First-principles data

fluorinated monoclinic HfO$_{2}$(001), 7.6 nm⁻² bridging F, then 5.7 nm⁻² O swapped for 2 F each, recoil ejection of HfF from the surface, kick along the outward normal to the group HfF as a whole, which has 2 Hf-O and 5 Hf-F bonds to the surface and whose Hf lies 1.61 Å below the highest atom, 1.06 nm² cell at 0 K, one trajectory after a recoil of 7.658 eV, the departing fragment being the kicked atoms with any ligands that hung on them, less any that have broken away
functional: r2SCAN molecular dynamics
remark: may be off, as the trajectory didn't conserve energy well
sphere-projected magnetic moment of the leaving fragment at 20.04 fs: 0.00 μ_B
sphere-projected magnetic moment of the leaving fragment at 41.04 fs: 0.00 μ_B
sphere-projected magnetic moment of the leaving fragment at 65.04 fs: 0.00 μ_B
sphere-projected magnetic moment of the leaving fragment at 98.04 fs: 0.00 μ_B
sphere-projected magnetic moment of the leaving fragment at 137.04 fs: 0.00 μ_B
sphere-projected magnetic moment of the leaving fragment at 188.04 fs: 0.00 μ_B

fluorinated α-Al2O3(0001), with 15.3 bridging F per nm², then modified (O replaced by 2 F: 2.9 per nm²), recoil ejection of AlF from the surface, kick along the outward normal to the group AlF as a whole, which has 5 Al-F bonds to the surface and whose Al lies 1.35 Å below the highest atom, 1.37 nm² cell at 0 K, one trajectory after a recoil of 6.767 eV, the departing fragment being the kicked atoms with any ligands that hung on them, less any that have broken away
functional: r2SCAN molecular dynamics
remark: may be off, as the trajectory didn't conserve energy well
sphere-projected magnetic moment of the leaving fragment at 9.86 fs: 0.00 μ_B
sphere-projected magnetic moment of the leaving fragment at 23.16 fs: 0.00 μ_B
sphere-projected magnetic moment of the leaving fragment at 38.45 fs: 0.00 μ_B
sphere-projected magnetic moment of the leaving fragment at 65.38 fs: 0.00 μ_B
sphere-projected magnetic moment of the leaving fragment at 101.28 fs: 0.00 μ_B
sphere-projected magnetic moment of the leaving fragment at 128.28 fs: 0.00 μ_B